Simulation summary

Cobalt replacing cadmium in hexagonal CdSe was studied in DD-RSH-CAM, where its r_min(Co–Se), charge state q = 0 equals 2.51 Å and its Co off-site displacement, q = 0 equals 0.02 Å.

Co interstitial within a freestanding 2H-WSe2 monolayer was studied in HSE06 (remark: the same atoms are lower as another defect; such sites, shapes and spins missed their lab check), where its separation between the Co atom and its closest neighbour, Se, for q = -1 equals 2.27 Å and its Bader net charge on cobalt in charge state -1 equals -0.14 e.

Co on Ge's site in alpha-GeSe in Pnma was studied in DD-RSH-CAM (remark: this charge state isn't settled), where its r_min(Co–Se), charge state q = 0 equals 2.49 Å and its Co off-site displacement, q = 0 equals 0.64 Å.